DFT results

Task: estimate the DFT-r2SCAN result for Al$_{2}$Cr (Pnma).
Answer: unscreened plasma energy of free electrons 3.57 eV, least unscreened plasma energy over polarisations 2.15 eV, lowest plasmon 17.32 eV, plasmonic quality −ε1/ε2 at 633 nm 0.15, sunlight absorbed by an opaque piece 39 % and daylight through a 10 nm film 22 %

Task: estimate the r²SCAN+rVV10 result for AgTlLiBr$_{3}$ (P2$_{1}$/m).
Answer: electrons per atom (filled shells, Tl 6s) 1.9, band centre from the valence band top (filled shells, Tl 6s) -3.56 eV, electrons per atom (filled shells, Tl 6p) 0.9, electrons per atom (filled shells, Ag 4d) 9.9, band centre from the valence band top (filled shells, Ag 4d) -2.58 eV and electrons per atom (filled shells, Br 4p) 5.5

Q: What does r²SCAN+rVV10 give for Na5USe5 (C2/m)?
A: The mean Bader basin volume (Na) is 10.2 Å³, the mean Bader basin volume (U) is 19.8 Å³ and the mean Bader basin volume (Se) is 42.6 Å³.

Task: estimate the r²SCAN+rVV10 result for C$_{20}$H$_{19}$Br (Pc).
Answer: field gradient Vzz (Br) 72.9 ×10²¹ V/m², field gradient's asymmetry (Br) 0.09, quadrupole coupling size (Br) 544 MHz and highest NQR line (Br) 272 MHz

Task: estimate the DFT-HSE06 result for Ni$_{2}$CuCaBa$_{2}$F$_{14}$ (Cc).
Answer: sizes of the largest moments within atomic spheres (Ni) 1.66 μB, sizes of the largest moments within atomic spheres (Cu) 1.24 μB and sizes of the largest moments within atomic spheres (F) 0.12 μB

Task: estimate the r²SCAN+rVV10 result for YbLiFr$_{2}$Cl$_{6}$ (Fm-3m).
Answer: nearest neighbours (Yb–Cl) 2.60 Å, nearest neighbours (Li–Cl) 2.61 Å and nearest neighbours (Fr–Cl) 3.68 Å

Q: What does DFT-HSE06 give for NpNa$_{2}$I$_{6}$ (R-3)?
A: The calculated band gap is 2.31 eV.

Q: What does DFT-r2SCAN give for Nb$_{2}$Ba$_{3}$O$_{7}$ (I4/mmm)?
A: The colour CIELAB (L*) is 24, the colour CIELAB (a*) is 43, the colour CIELAB (b*) is -14 and the colour CIELAB (C*) is 45.

Q: What does DFT-r2SCAN give for MnBa$_{2}$N$_{3}$ (Cmce)?
A: The electron mass (along c) is 1.1 m_e, the electron mass (along a) is 2.2 m_e and the electron mass (along b) is 3.4 m_e.

Task: estimate the r²SCAN+rVV10 result for Rb$_{3}$BrF$_{2}$ (Immm).
Answer: electron mass (along b) 0.42 m_e, electron mass (along a) 0.45 m_e and electron mass (along c) 0.51 m_e

Task: estimate the DFT-r2SCAN result for V6PtGa (Pm-3).
Answer: interband ε2 (0.5 eV) 108, interband ε2 (0.75 eV) 48, interband ε2 (1 eV) 57, interband ε2 (1.25 eV) 57, interband ε2 (1.5 eV) 44 and interband ε2 (2 eV) 35

Q: What does DFT-r2SCAN give for AlSc$_{3}$O (P6$_{3}$/mmc)?
A: The states at the Fermi level is 0.56 per eV per atom.